Q: What does ωB97M-V//ωB97X-D3(BJ) give for the gas-phase dissociation MoMeCl5⁻ → MoCl5 + CH3⁻ (remark: not checked against measurements; far from the other functionals)?
A: The reaction energy for dissociation at 0 K is 4.76 eV.

Q: What does r²SCAN-D4//ωB97X-D3(BJ) give for cleavage of the Os(OH)2–OH bond in gas-phase Os(OH)3 (remark: not checked against measurements; includes a large, rough spin-orbit shift; a ground state's spin is unsure)?
A: The 0 K bond dissociation energy is 3.59 eV.

Task: estimate the LAK on r²SCAN geometries result for an O atom (neighbours Zn at 1.91 Å (which has 3 O), Zn at 1.93 Å (4 O), Zn at 1.98 Å (4 O), Zn at 2.02 Å (4 O); 3.24 Å from the defect) at an O vacancy (charge +1; the missing O was bonded to 4 Zn; nearest metals Zn at 1.8 Å, Zn at 2.0 Å, Zn at 2.1 Å, Ga at 2.9 Å and Zn at 3.0 Å) in amorphous gallium-zinc oxide (1:2 Ga:Zn) (remark: a learned potential made the glass; this form is never the stable one in HSE06).
Answer: s-orbital spin population in the atom's PAW sphere 0.003 electrons and on-site p spin magnetisation within the PAW radius 0.042 electrons

Task: estimate the rev-vdW-DF2 result for CCHCHCCHC* → CCHCHC* + CHC* on Ru(0001) precovered with 9.8 O atoms/nm² (1.02 nm² cell) (remark: the layer rearranges into a higher form than its reference, and a lower one may exist; the barrier may be too low, as DFT didn't follow the whole path).
Answer: breaking C–C bond length in the transition state 2.14 Å, imaginary frequency of the transition state (magnitude, rigid slab) 120 cm^-1, net atomic Bader charges summed over the adsorbate in the transition state -0.88 e and zero-point energy correction to the forward activation energy -0.09 eV

Task: estimate the HSE06 (partly with r²SCAN force constants) + T-matrix and Boltzmann transport result for a P atom occupying a Ga lattice site in beta-gallium sesquioxide (tetrahedral Ga site, charge +2, no free-carrier scattering, 1e20 defects/cm³) (remark: the same calculation in r2SCAN missed its lab check on dopants that give free carriers; the defect's scattering is probably a little low; the longest shear waves are probably too slow).
Answer: average inverse relaxation time for phonon-defect scattering at 1 THz 0.62 ns⁻¹

Task: estimate the RPBE result for Co-substituted Rh(111) with 25% Co in the first atomic layer (remark: the added element's arrangement is assumed).
Answer: WF 4.84 eV

Task: estimate the rev-vdW-DF2 result for the deposition reaction WO2Cl2 + 5 SiH2I2 → WSi2 + SiCl2 + 2 SiO + 10 HI (solid WSi2, all other species gaseous) (remark: this method missed its lab check, putting depositions too far uphill).
Answer: ΔE_rxn (electronic) 8.52 eV, ΔG at 200 °C with each gas at 1 bar 3.77 eV, ΔG at 300 °C with each gas at 1 bar 2.89 eV and ΔG at 400 °C with each gas at 1 bar 2.02 eV

Task: estimate the RPBE//r²SCAN+rVV10 result for the etch step PF3(g) → F (on 1 In and 1 Zn) + PF2 (on 1 O) (PF3 breaking its P-F bond) on clean a-InGaZnO4 surface (1.16 nm² cell) (remark: not checked against measurements; one patch of a glass that a learned potential made).
Answer: barrier height ΔE‡ above the adsorbed pre-reaction complex 0.50 eV, ΔE‡ measured from the separated reactants 0.70 eV, reverse barrier 1.18 eV and overall activation barrier ΔE‡ (largest uphill difference between any state and a subsequent one) 0.70 eV